DFT results

[vdW-DF2] GeSb4S7 (P21/m): theoretical largest Eg near the Fermi energy = 1.048 eV, theoretical E_LUMO − E_HOMO = 1.048 eV
[r²SCAN] TiCo2Si (Fm-3m), (110) surface, 6.0 Å film: average DOS within approximately ±0.2 eV of the Fermi level = 0.518 states/eV per atom, spin polarisation of the electronic states near the Fermi level = -4.43 %, maximum spin magnetic moment on a single atom = 1.032 Bohr magnetons
[r2SCAN+rVV10] Sb4Se7Sn (#11): lattice constant a = 11.63 Å, cell parameter along the b axis = 4.018 Å, unit-cell edge length c = 14.79 Å
[optB88-vdW] S4TaW (#59), V_S^× (next to 2 Ta and 1 W), 24-atom cell, from the pure elements: defect formation energy = 3.4 eV
[GGA-PBEsol] CdSb2 (#164), P_Sb, 1 in 18: substitutional energy = 0.3 eV
[RS-DDH] Cu2O2Sr (#141), Ir_Sr, 25% Ir (remark: doubtful: the moment doesn't fit the electron count, so bands are partly filled on this k-mesh): theoretical largest Eg near the Fermi energy = 1.023 eV, theoretical E_LUMO − E_HOMO = 0.000 eV, net spin magnetization integrated over the cell = 2.5 Bohr magnetons, maximum spin magnetic moment on a single atom = 1.711 Bohr magnetons; vs lab value: Cu2O2Sr (I41/amd): band gap = 3.2 eV (p-type)
[GGA-PBEsol] Co2CuRu3 (#38): cell volume per atom = 12 Å³ per atom
[r²SCAN] CoW2 (100) (#140), 11.8 Å film: average DOS within approximately ±0.2 eV of the Fermi level = 0.877 states/eV per atom
[HSE] BeS2Se2Zn3 (11-20) (#160), 9.5 Å film: electron affinity (EA) = 3.1 eV
[HSE] OZn2Zr4 (#2): average DOS within approximately ±0.4 eV of the Fermi level = 0.576 states/eV per atom
[HSE] CaPd2Sn, slab model of the (100) surface, about 8 Å thick (on the ordered crystal's own axes), with Pb for the outermost Sn: work function = 3.5 eV
[GGA-PBEsol] Ag2HgS2SnTe2 (#5), Bi_S, 1 in 8: theoretical E_LUMO − E_HOMO = 0.000 eV